| compound | symmetry | system | method | specific surface energy [J m⁻²] |
|---|---|---|---|---|
| orthorhombic Bi3Ba2 (011) | Immm | outermost layer Bi, subsurface Ba | r²SCAN+rVV10 | 0.48 |
| monoclinic In2Ag2SiS6 (010) | Cc | outermost layer S (out of SiS4), subsurface SiS3 (out of SiS4) and Ag | r²SCAN | 0.40 |
| L12 In3Sc (110) | - | outermost layer a half layer of ScIn, subsurface 2 In | r²SCAN | 0.77 |
| tetragonal CdCu2Gd2 (100) | P4/mbm | outermost layer a half layer of Cd, subsurface Cu | r²SCAN | 1.30 |
| hexagonal GaRhHf (10-10) | P-62m | outermost layer a half layer of GaRhHf, subsurface Ga | r²SCAN | 2.09 |
| rhombohedral InHg (10-11) | R-3m | outermost layer a half layer of In, subsurface Hg | r²SCAN | 0.44 |
| orthorhombic MnWB (001) | Pnma | outermost layer Mn, subsurface B | r²SCAN | 3.02 |
| hexagonal disodium peroxide (Na2O2) | P-62m | (10-10) surface plane, outermost layer Na, subsurface 2 O, Na and Na2O2 | r²SCAN | 0.89 |